First-principles data

wurtzite AlN in P63mc, P on Al's site, charge +1, spin 1/2, about Cs symmetry, nucleus: Al with 4 N at 1.87 to 1.93 Å, 3.18 Å from the atom with the most spin | DFT-HSE06 (remark: this charge is never the stable one) | ²⁷Al CQ 4.28 MHz | EFG asymmetry parameter η 0.71 | spin-up minus spin-down electron count in the atom's Voronoi cell 0.026 electrons | s contribution to the site's PAW-sphere spin magnetisation 0.008 electrons | net p-electron spin within the atom's projector augmented-wave sphere 0.009 electrons | d-orbital spin population in the atom's PAW sphere 0.002 electrons
theta-Al₂O₃ in C2/m, aluminum–oxygen divacancy, charge +1, spin 1, on the Al site with 4 O at a mean 1.77 Å and the O site with 3 Al at a mean 1.83 Å, about C1 symmetry, nucleus: Al with 4 O at 1.75 to 1.79 Å, 3.41 Å from the atom with the most spin | r²SCAN on HSE06 geometries | ²⁷Al CQ -7.13 MHz | spin-up minus spin-down electron count in the atom's Voronoi cell -0.003 electrons